First-principles data

Task: estimate the SCAN+rVV10 result for a neutral Cr vacancy in TaWCr4 (F-43m) (24-atom cell, from the pure elements).
Answer: formation enthalpy 2.02 eV

Q: What does r²SCAN give for the Sc_Ta defect (14-fold site) in Ta8V intermetallic (No. 139) (1/24 substitution)?
A: The density of electronic states g(E) within roughly 0.4 eV on either side of the Fermi level is 1.350 states/eV per atom.

Q: What does r²SCAN give for the Zn_In defect in a sheet of indium gallium telluride InGaTe2 (1/9 substitution) (remark: doubtful)?
A: The workfunction is 5.43 eV.

Q: What does r²SCAN+SOC give for L12 Ni3Sn (Pm-3m)?
A: The density of electronic states g(E) within roughly 0.4 eV on either side of the Fermi level is 0.767 states/eV per atom.

Task: estimate the r²SCAN+D3(BJ) result for the neutral Ge_Ti defect in titanium iridium germanide Ti4Ir7Ge6 (No. 229) (pure-element reservoirs, 34-atom supercell).
Answer: formation enthalpy 3.28 eV

Task: estimate the HSEsol result for the (100) surface of zirconium niobium nitride Zr4NbN4 (No. 87) (film 7.1 angstroms in thickness).
Answer: calculated band gap 0.00 eV

Task: estimate the PET-OMat-S+D3(BJ) (machine-learned potential) result for the (110) surface of CdSiSb2 (I-42d) (9.0 Å film).
Answer: specific surface energy 0.57 J/m2

Task: estimate the N12-SX result for a LaZnPO(100) slab (No. 129) (film 6.0 angstroms in thickness).
Answer: calculated band gap 1.35 eV
As measured, bulk LaZnPO (P4/nmm) has a band gap of 1.5 eV (approximate).

Task: estimate the HSE06 result for the (010) surface of PbSnS2 (C2/m) (6.2 Å film).
Answer: electron affinity χ 3.53 eV

Q: What does GGA-PBEsol give for ZrTi3Pd12 intermetallic (No. 164)?
A: The atomic volume is 14.8 Å^3/atom.

Task: estimate the HSE06 result for the (100) surface of Ba2Au2Sn intermetallic (No. 71) (film 7.1 angstroms in thickness).
Answer: workfunction 2.68 eV

Task: estimate the HSE06 result for a (100) surface slab of Fe2Pd8Ag intermetallic (thickness: approx. 13 Å, indexing: ordered cell, substitution: Mn for outermost Fe).
Answer: total magnetic moment per atom 0.93 μB per atom